First-principles data

r2SCAN+rVV10 run on cesium gallium selenide (Cs5Ga3Se7) in C2/m finished: net magnetization = 0.0 Bohr magnetons per atom
HSE06 run on Fe2Ge3O8 in C2/m finished: net magnetization = 0.0 Bohr magnetons per atom
r²SCAN run on intermetallic SrNi2Al9 in P6/mmm finished: net magnetization = 0.0 Bohr magnetons per atom
r2SCAN+rVV10 run on monoclinic FeAsO4 in P21/c finished: net magnetization = 0.0 Bohr magnetons per atom
HSEsol run on Mg15ZnSn16As16P16 in C2 finished: net magnetization = 0.0 Bohr magnetons per atom
HSE06+D3 run on SeF6 in R-3 finished: net magnetization = 0.0 Bohr magnetons per atom
GGA-PBEsol run on calcium germanide (CaGe) in Cmcm finished: net magnetization = 0.0 Bohr magnetons per atom
r²SCAN run on Zr3NbN4 in Pm-3m finished: net magnetization = 0.0 Bohr magnetons per atom
r2SCAN+rVV10 run on Cd5OS4 in I-4m2 finished: net magnetization = 0.0 Bohr magnetons per atom
r²SCAN run on Er2Rh12Ge7 in P-6 (remark: 4f moments left out) finished: net magnetization = 0.0 Bohr magnetons per atom
r²SCAN run on intermetallic LaCu2Sn2 in P4/nmm finished: net magnetization = 0.0 Bohr magnetons per atom
r2SCAN+rVV10 run on K3BS3 in P21/c finished: net magnetization = 0.0 Bohr magnetons per atom